Task: estimate the DD-PBE0 on HSE06 geometries result for B_N in BN [F-43m] (charge 0, spin 1, about Cs symmetry) (remark: such values missed their lab check; the ground state is unsure; not corrected for spin contamination).
Answer: zero-field splitting D (spin-spin part only) 7825 MHz and size of the zero-field splitting E (spin-spin part only) 497 MHz

Task: estimate the DD-PBE0 on HSE06 geometries result for the Hf_Si–O_i center in α-quartz SiO2 (charge +2, spin 1, about C1 symmetry) (remark: such values missed their lab check; not corrected for spin contamination).
Answer: zero-field splitting D (spin-spin part only) 64685 MHz and size of the zero-field splitting E (spin-spin part only) 330 MHz

Q: What does r²SCAN on HSE06 geometries give for B on C's site next to Ge on Si's site in 4H-SiC [P63mc] (4H polytype, charge +1, spin 1, on the hexagonal site of Si and the quasi-cubic site of C, about C1 symmetry) (remark: such values missed their lab check; the ground state is unsure; not corrected for spin contamination; values under 150 MHz may be the supercell's)?
A: The zero-field splitting D (spin-spin part only) is 2356 MHz and the size of the zero-field splitting E (spin-spin part only) is 20 MHz.

Task: estimate the r²SCAN on HSE06 geometries result for the Bi_Si–V_Si center in c-Si (charge +1, spin 1, about Cs symmetry) (remark: such values missed their lab check; the ground state is unsure; not corrected for spin contamination; values under 150 MHz may be the supercell's).
Answer: zero-field splitting D (spin-spin part only) -475 MHz and size of the zero-field splitting E (spin-spin part only) 29 MHz

Task: estimate the PBEsol on HSE06 geometries result for the Ca_Y–N_O center in cubic Y2O3 (charge +2, spin 1, on the Y site with 6 O at a mean 2.28 Å, about C1 symmetry) (remark: such values missed their lab check; not corrected for spin contamination).
Answer: zero-field splitting D (spin-spin part only) 30815 MHz and size of the zero-field splitting E (spin-spin part only) 232 MHz

Task: estimate the DD-PBE0 on HSE06 geometries result for Sn on C's site next to a vacancy of C in C [Fd-3m] (charge 0, spin 1, about D3d symmetry) (remark: such values missed their lab check; not corrected for spin contamination).
Answer: zero-field splitting D (spin-spin part only) 1003 MHz and size of the zero-field splitting E (spin-spin part only) 0.00 MHz

Task: estimate the r²SCAN on HSE06 geometries result for the N_O–N_O center in A-La2O3 (charge +2, spin 1, on the O site with 6 La at a mean 2.73 Å and the O site with 4 La at a mean 2.39 Å, about Cs symmetry) (remark: such values missed their lab check; not corrected for spin contamination; values under 150 MHz may be the supercell's).
Answer: zero-field splitting D (spin-spin part only) 19221 MHz and size of the zero-field splitting E (spin-spin part only) 75 MHz